formula  case  method  Zn–O coordination distance for the bound carboxyl group [Å]  Zn–N(amine) distance [Å]  d_min(Zn–OH2) [Å]  Zn–H2O bond length (max) [Å]
[Zn(C3H6NO2)(H2O)4]+ in water  octahedral, singlet, ligand bound by 1 amine N and 1 carboxyl O; ligand, in any protonation state: L-alaninate  B3LYP-D4/C-PCM with no outer waters  2.067  2.108  2.146  2.205